V₃O₅ (space group P1̄) | r²SCAN+U shifted to the HSE06 gap | theoretical onset energy in excess of the band gap Eg: 0.10 eV | direct optical absorption onset E_onset at 10 μm⁻¹: 2.02 eV | direct-transition absorption coefficient α(589 nm): 13 per μm | limiting efficiency of a 0.5-micrometre-thick solar cell based on the direct absorption spectrum: 23.6 %
Ba₂Cu₄Te₄O₁₁Cl₄ (space group P1̄) | r²SCAN shifted to the HSE06 gap | theoretical onset energy in excess of the band gap Eg: 0.06 eV | direct optical absorption onset E_onset at 10 μm⁻¹: 4.06 eV | direct-transition absorption coefficient α(589 nm): 0.00 per μm | limiting efficiency of a 0.5-micrometre-thick solar cell based on the direct absorption spectrum: 8.0 %